Relaxed structures from a DFT study of rock-salt MgO with 1 Li for Mg and 1 F for O in 16 formula units; lowest arrangement found, stress-free

They can include metastable forms, forms that only their symmetry keeps from distorting, and reference structures, such as a clean host or a free molecule. Many lattices were held, and may come from another functional. Learned potentials proposed many of the starting structures, and made any amorphous part.

A crystal, started in the rock salt structure (LiMg15O15F), loosely relaxed in PBEsol with the lattice free:
{"group": "I-4m2", "cell": {"a": 8.441, "c": 8.404}, "sites": [["F", "2b", 0, 0, 0.5], ["Li", "2d", 0, 0.5, 0.75], ["Mg", "2c", 0, 0.5, 0.25], ["Mg", "4e", 0, 0, 0.2395], ["Mg", "8h", 0.2479, 0.2521, 0.75], ["Mg", "8i", 0, 0.2523, 0.9973], ["Mg", "8i", 0, 0.2638, 0.5032], ["O", "2a", 0, 0, 0], ["O", "4f", 0, 0.5, 0.0053], ["O", "8g", 0.2481, 0.2481, 0.5], ["O", "8i", 0, 0.2415, 0.7476], ["O", "8i", 0, 0.2482, 0.2524]]}

A crystal, started in the rock salt structure (LiMg15O15F), relaxed in PBEsol with the lattice free:
{"group": "I4mm", "cell": {"a": 8.429, "c": 8.405}, "sites": [["F", "2a", 0, 0, 0.4943], ["Li", "2a", 0, 0, 0.7673], ["Mg", "2a", 0, 0, 0.2408], ["Mg", "4b", 0, 0.5, 0.2506], ["Mg", "8c", 0.2474, 0.2474, 0.7505], ["Mg", "8d", 0, 0.247, 0.9973], ["Mg", "8d", 0, 0.2592, 0.5031], ["O", "2a", 0, 0, 0.0028], ["O", "4b", 0, 0.5, 0.0005], ["O", "8c", 0.2479, 0.2479, 0.5006], ["O", "8d", 0, 0.2473, 0.253], ["O", "8d", 0, 0.2546, 0.7488]]}

A crystal, started in the rock salt structure (LiMg15O15F), relaxed in r2SCAN+rVV10 with the lattice free:
{"group": "I4mm", "cell": {"a": 8.38, "c": 8.358}, "sites": [["F", "2a", 0, 0, 0.4942], ["Li", "2a", 0, 0, 0.7667], ["Mg", "2a", 0, 0, 0.2411], ["Mg", "4b", 0, 0.5, 0.2506], ["Mg", "8c", 0.2474, 0.2474, 0.7505], ["Mg", "8d", 0, 0.247, 0.9973], ["Mg", "8d", 0, 0.259, 0.5031], ["O", "2a", 0, 0, 0.0031], ["O", "4b", 0, 0.5, 0.0005], ["O", "8c", 0.2479, 0.2479, 0.5006], ["O", "8d", 0, 0.2473, 0.253], ["O", "8d", 0, 0.2544, 0.7488]]}

A crystal, started in the rock salt structure (LiMg15O15F), relaxed in LDA with the lattice free:
{"group": "I4mm", "cell": {"a": 8.327, "c": 8.307}, "sites": [["F", "2a", 0, 0, 0.494], ["Li", "2a", 0, 0, 0.7675], ["Mg", "2a", 0, 0, 0.241], ["Mg", "4b", 0, 0.5, 0.2506], ["Mg", "8c", 0.2474, 0.2474, 0.7505], ["Mg", "8d", 0, 0.2471, 0.9973], ["Mg", "8d", 0, 0.2586, 0.5031], ["O", "2a", 0, 0, 0.0027], ["O", "4b", 0, 0.5, 0.0005], ["O", "8c", 0.2478, 0.2478, 0.5006], ["O", "8d", 0, 0.2473, 0.2529], ["O", "8d", 0, 0.2541, 0.7488]]}
